formula  space group  system  method  remark  result
rhombohedral MnPdS₂(10-10) surface  R-3m  5.4 Å film  DFT-HSE06  doubtful  E_vac − EF 5.56 eV
monoclinic Cl₆H₃K₂Na  C2/m  -  DFT-r2SCAN  -  average electron effective mass 0.49 m_e